DFT results

- gas-phase dissociative electron attachment e⁻ + ZnEt(vinyl) → ZnEt⁻ + C2H3: PBE0-D3(BJ)//ωB97X-D3(BJ) (remark: not checked against measurements) thermochemical threshold energy at 0 K 2.56 eV
- formation of solid NiSi2 from Ni(PF3)4(g), 2 SiHCl3(g) and 2 H2(g) with release of 4 PF3(g) and 6 HCl(g): r2SCAN+rVV10//rev-vdW-DF2 (remark: this method missed its lab check, putting depositions too far uphill) electronic reaction energy 6.29 eV, reaction free energy with each gas at 1 bar (200 °C) 2.45 eV, reaction free energy with each gas at 1 bar (300 °C) 1.71 eV, reaction free energy with each gas at 1 bar (400 °C) 0.98 eV
- initially clean InP(110) after adsorption of 5.4 Cl atoms per nm², reaction Cl(g) → Cl(surface), 1.47 nm² surface cell: RPBE//r2SCAN+rVV10 (remark: r2SCAN+rVV10 missed its lab check on metals; a rebuilt layer, which a real surface needn't reach) mean reaction energy (from zero up to this coverage) -2.81 eV
- a-InGaZnO4 obtained at a quenching rate of 3 K ps⁻¹, O atom (of those within 4 Å) whose 1s level changes most at an O vacancy (charge +2): LAK with a full core hole on r2SCAN geometries (remark: such values missed their lab check; a learned potential made the glass; some sites aren't minima in HSE06; some sites include a lasting rearrangement of the glass) centroid of the O K-edge absorption (over 528 to 548 eV, with 1 eV broadening, calibrated to ZnO's measured peak, highest of 16 sites) 539.05 eV, scatter (1σ) of the centroid of the O K-edge absorption (over 16 sites) 0.31 eV, shift of the onset of the O K-edge absorption (relative to the same atom without the defect, mean over 16 sites) -0.12 eV, shift of the onset of the O K-edge absorption (relative to the same atom without the defect, lowest of 16 sites) -1.06 eV, shift of the onset of the O K-edge absorption (relative to the same atom without the defect, highest of 16 sites) 1.13 eV, scatter (1σ) of the shift of the onset of the O K-edge absorption (over 16 sites) 0.55 eV
- amorphous SiO2 surface with 4.1 fluorine atoms per square nanometer, band of the symmetric Si-F stretch of F bonded to Si (one mode per cell), cell area 1.5 nm²: r2SCAN+rVV10 (remark: such values missed their lab check in r2SCAN+rVV10; one small patch, and a learned potential made the glass) harmonic wavenumber 909 cm-1
- e + SiF(NCO) → NCO + SiF+ + 2e (dissociative ionization, gas phase): B2GP-PLYP-D3(BJ)//ωB97X-D3(BJ) (remark: not checked against measurements) thermochemical threshold energy at 0 K 12.34 eV
- gas-phase reaction SiH2Br2 + HF → SiH2FBr + HBr: transition-state theory on r2SCAN-D4//PBE0-D3(BJ) (remark: not checked against measurements; the barrier from the reactants' complex may be much higher) log10 of the rate per molecule in s⁻¹ under 100 Pa of the co-reactant (200 °C) -6.5, log10 of the rate per molecule in s⁻¹ under 100 Pa of the co-reactant (300 °C) -4.8, log10 of the rate per molecule in s⁻¹ under 100 Pa of the co-reactant (400 °C) -3.6
- gas-phase dissociative ionization e⁻ + AuCl(CNMe) → Au(CNMe) + Cl⁺ + 2 e⁻, CNMe: methyl isocyanide: PBE0-D3(BJ)//ωB97X-D3(BJ) (remark: not checked against measurements) thermochemical threshold energy at 0 K 17.77 eV
- Pca2_1 HfO2 with 12.5 cat.% Al clustered on adjacent cation sites and compensating V_O on 3.12% of O sites, stress-free Hf28Al4O62 cell, monodomain, 1 = long axis, 3 = polarization direction with fluorite as the nonpolar reference: GGA-PBEsol (remark: not checked against measurements) piezoelectric constant e33 -1.48 C/m², piezoelectric constant e31 -1.48 C/m², piezoelectric constant e32 -1.10 C/m², piezoelectric constant e15 -0.25 C/m², piezoelectric constant e24 0.48 C/m²
- C (Fd-3m), knocked-on carbon atom, primary knock-on atom with 4 bonds to C, given 56.3 eV of kinetic energy along [-1 -0.48 0.9], 16° from head-on with a bonded neighbor, aimed 0.4 Å wide of the C atom 1.5 Å ahead, one 184-atom simulation at 0 K: r2SCAN molecular dynamics distance of the struck atom from its site (at 2.25 fs) 0.64 Å, distance of the struck atom from its site (at 3.45 fs) 0.89 Å, distance of the struck atom from its site (at 4.99 fs) 1.07 Å, distance of the struck atom from its site (at 7.17 fs) 1.28 Å, distance of the struck atom from its site (at 10.65 fs) 1.55 Å, distance of the struck atom from its site (at 16.53 fs) 1.82 Å
- surface dissociation step CH2CH* + * → CH2C* + H* on Ni/Si-terminated NiSi(111): harmonic transition-state theory on optB88-vdW//rev-vdW-DF2 (remark: the same calculation in rev-vdW-DF2 missed its lab check on barriers) log10 of the forward rate constant in s⁻¹ (200 °C) -6.8, log10 of the forward rate constant in s⁻¹ (300 °C) -3.3, log10 of the forward rate constant in s⁻¹ (400 °C) -0.8, log10 of the backward rate constant in s⁻¹ (300 °C, per site at unit coverages) -0.5
- wurtzite GaN, Re substituting for Ga, overall spin moment 2 μB when the defect charge is +2, 1 μB when it is +1: HSE (remark: such values missed their lab check) emission width at 0 K (electron capture at charge +2) 0.35 eV, emission width at 0 K (hole capture at charge +1) 0.38 eV
- water-induced Si–O bond scission in the SiGe-oxide model cluster Si(OH)3-OGe(OH)3 in aqueous media, pure water, 3 explicit water molecules added, via the associative pathway: LC-ωPBE-D3(BJ)/SMD//B3LYP-D4 (remark: this method missed its lab check) Gibbs energy barrier at 25 °C (largest rise from the reactants or any minimum reached first) 76.7 kJ/mol, log10 of the Eyring rate per bond in s⁻¹ (25 °C, in pure water) -0.6
- reaction Rh(EtCp)(cod)* → Rh(EtCp)* + cod* on Rh(111), cod: 1,5-cyclooctadiene: r2SCAN+rVV10//rev-vdW-DF2 (remark: the same calculation in rev-vdW-DF2 missed its lab check; DFT didn't follow the whole path; the slab's lower magnetic state isn't used) activation barrier from the adsorbed reactant 1.59 eV, energy of the transition state relative to the gas-phase reactant -0.37 eV
- La on Ta's site in amorphous Ta4N5, mean over sites: r²SCAN (remark: not checked against measurements; a learned potential made the glass) substitution energy (against bulk La and bulk Ta) 0.11 eV
- layered hexagonal phase of AlN with a gallium cation fraction of 50%, constrained to stay flat, stress-free, Al24Ga24N48 SQS supercell, one configuration: r²SCAN (remark: not checked against measurements) energy relative to the wurtzite phase 403.4 meV per formula unit